Computed values

- *RuH2(PF3)2 → *RuH2(PF3) + *PF3 on the Al-terminated (100) facet of RuAl: rev-vdW-DF2 length of the breaking Ru-P bond in the transition state 3.89 angstrom, transition-state imaginary-mode wavenumber with immobile slab atoms, sign dropped 31 cm-1, net atomic Bader charges summed over the adsorbate in the transition state -2.19 e, ΔZPE‡ (forward) -0.05 eV